DFT results

formula, case, functional, remark, result
cyclo[C(CH2CH3)(Si)CHCHCHCH] adsorbed on Ni/Si-terminated NiSi(010) (axes b < a < c), -, rev-vdW-DF2, this method missed its lab check, "E_form (ref. CH₄(g), SiH₄(g), H₂(g)) 5.16 eV"
"thermal atomic layer deposition of Ir on Ir(211) from IrF₆ and NH₃, with IrF₆ dosed first", "doses: 10 Pa for 2 s then 100 Pa for 10 s, with 5 s purges", a mean-field microkinetic model on r2SCAN+rVV10//rev-vdW-DF2 (worse than guessing on published processes), "this model missed its lab check; every site acts as a step edge in the model; near this end, may be a numerical spike", "ALD window lower temperature limit, 50–400 °C scan 300 °C; ALD process window, max. temperature (50–400 °C scanned) 300 °C"
β-ZrSi, -, r2SCAN + spin-orbit coupling + Boltzmann transport, the same calculation in r2SCAN missed its lab check, "ρa(673 K), phonon-limited 38.0 uOhm cm; ρb(673 K), phonon-limited 36.8 uOhm cm; ρc(673 K), phonon-limited 28.8 uOhm cm; phonon-limited electrical resistivity at 673 K, averaged over directions 34.0 uOhm cm"
the reaction CH2OH* → CH2* + OH* on Sc/Si-terminated ScSi(010) (axes c < a < b), -, optB88-vdW//rev-vdW-DF2, the same calculation in rev-vdW-DF2 missed its lab check, Ea from the adsorbed reactant 0.59 eV
amorphous indium gallium oxide (In:Ga = 1:5 in atomic ratio) with interstitial oxygen, "at a site where it rests at charge 0 as a peroxide ion, with O bonded to Ga at 2.00 Å, Ga at 2.02 Å, and O bonded to Ga at 1.86 Å, In at 2.52 Å, Fermi level at the conduction band minimum, against ½O2", r2SCAN, "a learned potential made the glass; not checked against measurements, and a related check on crystals missed; one site in one model", defect formation energy E^f[X^q] for q = 0 0.85 eV; defect formation energy E^f[X^q] for q = -2 -1.31 eV
amorphous oxide with a metal composition of In:Ga:Zn = 5:1:3, "In atom (bonded to 5 O; 3.34 Å from the defect) at an O vacancy (charge 0; the missing O was bonded to 2 In and 2 Zn; nearest metals In at 1.4 Å, Zn at 1.8 Å, Zn at 2.6 Å, In at 2.6 Å and Zn at 3.1 Å)", r2SCAN, not checked against measurements; a learned potential made the glass; with the core hole its sign may differ, initial-state contribution to the In 1s binding energy shift from the average over In atoms in the defect-free film -0.27 eV; initial-state In 1s core-level binding energy shift relative to the same atom in the defect-free structure 0.15 eV
F-43m SiGe containing 7.3×10²⁰ cm⁻³ of B_Si defects (3.12% of Si sites), "ordered alloy, periodic array of neutral dopants, at the undoped r2SCAN lattice, no spin-orbit coupling", LAK on r2SCAN geometries, not checked against measurements, hole–dopant scattering potential (rms matrix element × cell volume) for states 0.57 Å⁻¹ apart and 0.34 eV from the band edge 30 eV Å³
180° domain boundary on (112̄0) in wurtzite Al₀.₅₈₃In₀.₄₁₇N, "the armchair inversion boundary, one random arrangement of 240 sites", PBEsol on r2SCAN+rVV10 geometries, not checked against measurements, σDW 261 mJ/m²; average Peierls-type barrier for one-step motion of a flat domain wall 290 mJ/m²